DFT results

r2SCAN gives NiPtAl (I4mm) a color coordinate L* of 75, a CIE a* of 1, a b* of 5 and a C* value in CIELAB color space of 6.

r2SCAN gives DyTl (Pm-3m) an unscreened Drude plasma energy of 4.41 eV, a lowest-energy plasmon of 4.68 eV, a spectral width of the transmission window above the plasmon of 0.00 eV, a −Re(ε)/Im(ε) at a wavelength of 633 nm of 0.22, a fraction of incident sunlight absorbed by an opaque specimen of 37 % and a VLT (10 nm film) of 18 %.

r2SCAN+rVV10 gives C$_{11}$H$_{13}$ClN$_{2}$O$_{5}$S (P-1, #2) a formation energy per atom of -0.24 eV/atom.

r2SCAN predicts that B$_{2}$Co$_{5}$Zr (Immm, #71) has a color coordinate L* of 81, a CIE a* of 0.00, a b* of 0.00 and a C* value in CIELAB color space of 1.

r2SCAN+rVV10 gives Br$_{6}$GdTl$_{3}$ (C2, #5) an average volume per atom of 38.0 Å^3/atom.

r2SCAN predicts that K$_{4}$MgO$_{12}$W$_{3}$ (P-1, #2) has a Bader partial charge averaged over K sites of 0.88 e, a Bader partial charge averaged over Mg sites of 1.78 e, a Bader partial charge averaged over W sites of 2.92 e and a Bader partial charge averaged over O sites of -1.17 e.

r2SCAN predicts that CaO$_{10}$Si$_{4}$Sn (P4/ncc, #130) has an ab-plane hole mass of 16 m0 and a hole effective mass along [001] of 23 m0.

r2SCAN gives AsMg$_{3}$Pd$_{4}$ (R-3m, #166) an electron occupation of the 4d subshell per palladium atom of 9.5, a normalized first moment of the occupied Pd 4d projected density of states about E$_{F}$ of -3.23 eV, an electron occupation of the 4s subshell per arsenic atom of 1.7, a normalized first moment of the occupied As 4s projected density of states about E$_{F}$ of -11.44 eV, an electron occupation of the 4p subshell per arsenic atom of 3.9 and a normalized first moment of the occupied As 4p projected density of states about E$_{F}$ of -4.24 eV.

r2SCAN gives Nb$_{3}$Ta$_{5}$ (P4/mmm, #123) a G of 52.4 GPa, a tensile modulus of 144 GPa, a Poisson's coefficient ν of 0.38, a ρ$_{calc}$ of 13.6 g/cm3, a bulk modulus (K) of 192 GPa and a universal anisotropic index of 0.02.

r2SCAN+rVV10 predicts that Al2SnSe4 (Cccm) has an electron band mass of 0.61 m0.

r2SCAN+U predicts that B$_{2}$Ba$_{2}$NiO$_{6}$ (R-3m, #166) has a Weiss temperature of -31 K.

r2SCAN+rVV10 predicts that C$_{20}$H$_{10}$CoN$_{12}$ (P-1, #2) has an electron occupation of the 1s subshell per hydrogen atom of 0.7 and an occupied H 1s band center relative to the valence band maximum of -6.76 eV.